We ran RPBE on a copper-vacancy complex (V_Co–Cu_Co) in hcp Co [P6₃/mmc] (at the energy minimum of the migration path) and found that its site-projected magnetic moment at the solute, μ_solute is 0.1 Bohr magnetons and its defect-induced change in total magnetic moment is -2.7 Bohr magnetons.
We ran scalar-relativistic MP2 on the Sr–Ag pair (neutral atoms, isolated) (lowest-energy state found, with respect to the isolated atoms) (remark: not checked against measurements) and found that its interatomic potential at 0.45 Å is 3603.9 eV, its interatomic potential at 0.5 Å is 2607.8 eV, its interatomic potential at 0.6 Å is 1483.1 eV, its interatomic potential at 0.7 Å is 894.3 eV, its interatomic potential at 0.8 Å is 542.1 eV and its interatomic potential at 0.9 Å is 327.4 eV.
When an O atom (neighbours Zn at 1.90 Å (which has 4 O), Zn at 2.04 Å (4 O), In at 2.11 Å (6 O), In at 2.21 Å (6 O)) in amorphous indium zinc oxide with an atomic In:Zn ratio of 1:1 (melt-quench model no. 1, without defects) is calculated with LAK ΔSCF on r2SCAN geometries (remark: not checked against measurements; a learned potential made the glass), the core-electron binding energy shift ΔCEBE of O 1s from the O mean in the defect-free film is -0.04 eV.
When the Be–Ca pair (neutral atoms, isolated) (lowest-energy state found, zero impact parameter, as a function of c.m. collision energy) is calculated with scalar-relativistic MP2 (remark: not checked against measurements), the minimum interatomic separation R_min in a collision at 30 eV is 0.991 angstrom, the minimum interatomic separation R_min in a collision at 100 eV is 0.705 angstrom, the minimum interatomic separation R_min in a collision at 300 eV is 0.4608 angstrom, the minimum interatomic separation R_min in a collision at 1000 eV is 0.2796 angstrom and the minimum interatomic separation R_min in a collision at 3000 eV is 0.1559 angstrom.
When the H-transfer step from adsorbed BHF to the Ir(211) surface, BHF* → BF* + H* is calculated with harmonic transition-state theory on rev-vdW-DF2 (remark: this method missed its lab check on barriers; the saddle is mainly another motion than the bond's breaking), the log10 of the forward rate constant in s⁻¹ at 200 °C is 12.5, the log10 of the forward rate constant in s⁻¹ at 300 °C is 12.5, the log10 of the forward rate constant in s⁻¹ at 400 °C is 12.6 and the log10 kb (s⁻¹ per site, unit coverages) at 300 °C is -0.8.
We ran a collision-limit estimate on CCSD(T)//PBE0-D3(BJ) on the gas-phase reaction SnMe3F → SnMe2F + Me (remark: not checked against measurements) and found that its common logarithm of an upper bound on the high-pressure-limit rate constant in s⁻¹ at 200 °C is -13.9, its common logarithm of an upper bound on the high-pressure-limit rate constant in s⁻¹ at 300 °C is -8.2 and its common logarithm of an upper bound on the high-pressure-limit rate constant in s⁻¹ at 400 °C is -4.2.
When Cl atom transfer from adsorbed SiClI₂ to the Si-terminated Mo₃Si(110) surface, leaving SiI₂* is calculated with harmonic transition-state theory on rev-vdW-DF2 (remark: this method missed its lab check on barriers), the log10 of the forward rate constant in s⁻¹ at 200 °C is 6.0, the log10 of the forward rate constant in s⁻¹ at 300 °C is 7.2, the log10 of the forward rate constant in s⁻¹ at 400 °C is 8.0 and the log10 kb (s⁻¹ per site, unit coverages) at 300 °C is 8.5.
We ran HSE06 on Li on Al's site in zinc-blende AlAs [F-43m] and found that its trap level Et − Ev (-1/-2) is 0.70 eV and its trap depth Ec − Et (-1/-2) is 1.39 eV.